Simulation summary

Q: What does B2GP-PLYP-D3(BJ)//ωB97X-D3(BJ) give for the gas-phase dissociative ionization e⁻ + SiH2(vinyl) → SiH2 + C2H3⁺ + 2 e⁻ (remark: not checked against measurements)?
A: The thermochemical threshold energy at 0 K is 11.82 eV.

Task: estimate the B2GP-PLYP-D3(BJ)//ωB97X-D3(BJ) result for the gas-phase dissociative electron attachment e⁻ + Ru(acac) → Ru + acac⁻ (acac: acetylacetonato) (remark: not checked against measurements; a ground state's spin is unsure; an atom's spin-orbit lowering may be too small).
Answer: thermochemical threshold energy at 0 K 0.57 eV

Q: What does DD-r2SCAN give for Al on Si's site next to B on Si's site in diamond cubic Si (space group Fd-3m) (in its lowest form at each charge)?
A: The relaxation volume (charge -1, Fermi level at the valence band top) is -11.8 Å³, the relaxation volume (charge -1, Fermi level at the conduction band bottom) is -9.0 Å³, the slope of the formation energy with tensile biaxial strain in the (001) plane (charge -1, Fermi level at the valence band top) is 92 meV/%, the slope of the formation energy with tensile strain under uniaxial stress along [110] (charge -1, Fermi level at the valence band top, minimum over orientations) is 24 meV/% and the slope of the formation energy with tensile strain under uniaxial stress along [110] (charge -1, Fermi level at the valence band top, maximum over orientations) is 62 meV/%.

Q: What does r2SCAN with HSE06 band edges give for interstitial Si in HfZrO4 (space group Cmmm) (remark: a lower state may be missing; such peaks were too low in GaN)?
A: The emission peak if radiative (hole capture at charge -2) is 3.12 eV.

Task: estimate the LAK on r2SCAN geometries result for a Zn atom (bonded to 4 O at 1.92 to 2.04 Å) in a-In–Ga–Zn–O with cation ratio In:Ga:Zn = 4:1:1 (quenched sample no. 4, free of defects) (remark: such values missed their lab check; a learned potential made the glass).
Answer: quadrupole coupling C_Q of ⁶⁷Zn 24.4 MHz

Task: estimate the rev-vdW-DF2 result for the elementary step AlHF* → AlH* + F* at the Al/Rh-terminated (110) surface of RhAl (remark: this method puts whole depositions too far uphill; a bond is so stretched that an adsorbate may be little more than its pieces).
Answer: reaction energy (each species adsorbed separately) 1.30 eV

Task: estimate the scalar-relativistic MP2 result for an isolated system of one neutral chromium atom and one neutral iodine atom (lowest-energy electronic solution found, head-on encounter, energy as E_CM) (remark: not checked against measurements).
Answer: distance of closest approach (at 1000 eV) 0.617 Å

Task: estimate the harmonic transition-state theory on RPBE//rev-vdW-DF2 result for the reaction Ru(dmpd)* + O* → Ru* + CH3C(CH2)CHC(CH3)CH2O* on Ru(0001) (dmpd: 2,4-dimethylpentadienyl) (remark: the saddle is only one stage's, and another may be higher; DFT didn't follow the whole path; the saddle is mainly another motion than the bond's breaking).
Answer: log10 of the forward rate constant in s⁻¹ (200 °C, per site at unit coverages) -14.6, log10 of the forward rate constant in s⁻¹ (300 °C, per site at unit coverages) -9.9, log10 of the forward rate constant in s⁻¹ (400 °C, per site at unit coverages) -6.6 and log10 of the backward rate constant in s⁻¹ (300 °C, per site at unit coverages) 1.0

Task: estimate the PBE0-D3(BJ) on r2SCAN+rVV10 geometries result for one Ne atom in hydrogenated amorphous silicon-carbon alloy (a-SiC:H) with 42 at.% H (model composition Si40C44H60) (site of lowest insertion energy in one supercell, nearest atom of the unperturbed glass 2.37 Å from its center, tightest contact Ne–H 2.42 Å) (remark: not checked against measurements; the glass is a bond-switching model).
Answer: solution energy (from the free gas, negative if bound) -0.02 eV

Q: What does DFT (LDA) give for antipolar orthorhombic (Pbca) ZrO2 with Ge on 6.25% of the cation sites (clamped to the polar phase's (001) plane at -3% biaxial strain, in its own lowest orientation, one quasi-random Zr30Ge2O64 cell) (remark: not checked against measurements)?
A: The shortest edge of the pseudocubic cell is 4.848 Å, the middle edge of the pseudocubic cell is 5.071 Å and the longest edge of the pseudocubic cell is 5.219 Å.

Q: What does RPBE//rev-vdW-DF2 give for CHNH dissociation into CH and NH on the Si-terminated (011) surface of MnP-type RhSi (lattice axes b < a < c)?
A: The activation barrier from the adsorbed reactant is 1.88 eV.

Task: estimate the DFT-HSE06 result for amorphous indium zinc oxide (In:Zn = 1:5 in atomic ratio) with interstitial oxygen (at a site where it rests at charge 0 as a peroxide ion, with O bonded to Zn at 1.99 Å, Zn at 2.01 Å, Zn at 2.30 Å, and O bonded to Zn at 1.96 Å, Zn at 2.05 Å, Fermi level at the conduction band minimum, against ½O2) (remark: a learned potential made the glass; not checked against measurements, and a related check on crystals missed; one site in one model).
Answer: formation energy (charge 0) 0.87 eV and formation energy (charge -2) 0.15 eV

Task: estimate the harmonic transition-state theory on rev-vdW-DF2 result for the elementary step *AlCl + *H → *Al + *HCl over Mo(110) (remark: this method missed its lab check on barriers; a lower path, on which other bonds change too, may exist; a much lower path may exist).
Answer: log10 of the forward rate constant in s⁻¹ (200 °C, per site at unit coverages) -20.5, log10 of the forward rate constant in s⁻¹ (300 °C, per site at unit coverages) -14.3, log10 of the forward rate constant in s⁻¹ (400 °C, per site at unit coverages) -9.9 and log10 of the backward rate constant in s⁻¹ (300 °C, per site at unit coverages) 3.6

Task: estimate the transition-state theory on r2SCAN+rVV10 result for O_1 on Ag(111) (remark: this method missed its lab check on barriers).
Answer: rate per path of hopping in the easiest direction (25 °C) 2.1e+07 s⁻¹, rate per path of hopping in the easiest direction (100 °C) 2.7e+08 s⁻¹, rate per path of hopping in the easiest direction (250 °C) 5.1e+09 s⁻¹ and rate per path of hopping in the easiest direction (400 °C) 2.6e+10 s⁻¹

Task: estimate the r2SCAN+rVV10 result for polar orthorhombic (Pca21) HfO2 with uncompensated vacancies on 3.12% of the O sites ((111) film at 0% biaxial strain, Hf32O62 cell, single domain, axis 1 the long one and 3 along the polarization as counted from fluorite) (remark: not checked against measurements).
Answer: piezoelectric constant e33 -1.65 C/m², piezoelectric constant e31 -1.41 C/m², piezoelectric constant e32 -1.41 C/m², piezoelectric constant e15 -0.19 C/m² and piezoelectric constant e24 0.65 C/m²

Q: What does r2SCAN-D4//ωB97X-D3(BJ) give for gas-phase negative ion formation via e⁻ + AsOI2 → AsI2 + O⁻ (remark: not checked against measurements)?
A: The thermochemical threshold energy at 0 K is 2.17 eV.